Compound; Symmetry; System; Functional; Remark; Result
Al3N2P; Cm; neutral N vacancy (site 1 of 4), 36-atom cell; HSE06 hybrid DFT; doubtful: the run may have ended in a false, metastable or unconverged electronic or spin state; "theoretical gap between filled and empty levels 0.000 eV; net spin moment of the cell 0.000 μB; largest spin moment on one atom 0.000 μB"
F₅O₂Pb₂V; P-1; substitutional Al impurity at the Pb site (site 1 of 2), 1 of 8 replaced; r2SCAN meta-GGA; -; theoretical gap between filled and empty levels 0.831 eV
ordered Hg₀.₅Zn₀.₅S₀.₅Te₀.₅; P6₃mc; -; DFT-LDA; -; theoretical gap between filled and empty levels 0.000 eV
As₃B₂Ga₄Sb₃; P3m1; substitutional Sn impurity at the Ga site (site 2 of 4), with 25% tin; rVV10; -; theoretical gap between filled and empty levels 0.000 eV
CCrHfN; Cm; neutral N vacancy, cell size N_atoms = 32; DFT (PBEsol); doubtful: the moment doesn't fit the electron count, so bands are partly filled on this k-mesh; theoretical gap between filled and empty levels 0.000 eV
strontium hafnium oxide SrHfO₃; Cmcm; substitutional Re impurity at the Sr site (8-fold site), 1 of 8 replaced; DD-RSH-CAM; -; "theoretical gap between filled and empty levels 2.972 eV; net spin moment of the cell 3 μB; largest spin moment on one atom 1.700 μB"
Al₂As₃Ga₅Sb₄; Imm2; neutral As antisite on the Sb site (next to 1 Al and 3 Ga), cell size N_atoms = 28; DFT (PBEsol); -; theoretical gap between filled and empty levels 0.000 eV
FeSi-type GeRu; -; substitutional Zr impurity at the Ru site, 1 of 16 replaced; r2SCAN meta-GGA; -; theoretical gap between filled and empty levels 0.000 eV
barium lead osmium oxide BaPbOsO₆; P312; neutral Ba self-interstitial, cell size N_atoms = 27; r2SCAN meta-GGA; -; theoretical gap between filled and empty levels 0.191 eV
lead tin bromide Pb₂SnBr₆; R-3m; neutral Pb antisite on the Br site (site 2 of 3), cell size N_atoms = 36; DD-RSH-CAM; -; "theoretical gap between filled and empty levels 1.500 eV; net spin moment of the cell 3 μB; largest spin moment on one atom 1.031 μB"
cadmium mercury zinc telluride Cd₄HgZnTe₆; R3; substitutional Bi impurity at the Te site (next to 4 Cd), 1 of 12 replaced; PBE0; -; theoretical gap between filled and empty levels 0.000 eV
magnesium gallium hafnium oxide MgGa₂HfO₆; R3; neutral Mg antisite on the Ga site (site 1 of 2), cell size N_atoms = 40; DD-PBE0; -; "theoretical gap between filled and empty levels 0.000 eV; net spin moment of the cell 1 μB; largest spin moment on one atom 0.130 μB"
CuInTe2; I-42d; Co substituting for Cu, 1 in 8; HSE06 hybrid DFT; -; "theoretical gap between filled and empty levels 0.349 eV; largest spin moment on one atom 1.915 μB"
ordered InP₀.₃₇₅Sb₀.₆₂₅; Cm; -; HSE06 hybrid DFT; -; theoretical gap between filled and empty levels 0.000 eV
rubidium scandium chromium oxide RbScCr₂O₈; C2/m; neutral interstitial H atom, cell size N_atoms = 48; DD-RSH-CAM; -; "theoretical gap between filled and empty levels 5.280 eV; net spin moment of the cell 1 μB; largest spin moment on one atom 1.196 μB"
chalcopyrite As₂SiZn; I-42d; substitutional Nb impurity at the Zn site, with 10% niobium; HSE06 hybrid DFT; -; "theoretical gap between filled and empty levels 0.607 eV; net spin moment of the cell 1 μB; largest spin moment on one atom 0.639 μB"
wolframite-type MoNiO₄; -; substitutional Au impurity at the Mo site, 1 of 4 replaced; HISS; not the ground state; "theoretical gap between filled and empty levels 1.827 eV; net spin moment of the cell 7 μB; largest spin moment on one atom 1.758 μB"
lithium chromium chloride Li₂CrCl₄; C2/c; neutral Li vacancy (6-fold site), cell size N_atoms = 28; DD-RSH-CAM; not the ground state; "theoretical gap between filled and empty levels 4.414 eV; net spin moment of the cell 15 μB; largest spin moment on one atom 3.671 μB"
CaRu2O6; P-31m; -; HSE06 hybrid DFT; -; theoretical gap between filled and empty levels 0.088 eV
ZnO; R3m; N substituting for O (site 3 of 4), 25% N; DD-r²SCANH; -; theoretical gap between filled and empty levels 0.000 eV
Au₃C₆KN₆Ni; P312; neutral N antisite on the C site, cell size N_atoms = 34; DD-r²SCANH; -; "theoretical gap between filled and empty levels 2.021 eV; net spin moment of the cell 3 μB; largest spin moment on one atom 1.765 μB"
plattnerite (O₂Pb); -; substitutional C impurity at the O site, with 12.5% carbon; HSE06 hybrid DFT; -; theoretical gap between filled and empty levels 0.000 eV
ordered Hg₀.₂₅Zn₀.₇₅S₀.₇₅Te₀.₂₅; Cm; -; optB88-vdW; -; theoretical gap between filled and empty levels 0.000 eV
ordered Cd₀.₆Hg₀.₄Te; Cm; neutral Cd antisite on the Hg site, cell size N_atoms = 30; DFT-LDA; -; theoretical gap between filled and empty levels 0.016 eV